Simulation summary

1. gaseous [InBr3]2, name: indium tribromide dimer: ωB97X-D3(BJ) Hirshfeld charge on each In atom 0.45 e, lowest net atomic charge on Br from Hirshfeld population analysis -0.19 e, most positive stockholder (Hirshfeld) charge of any Br atom -0.07 e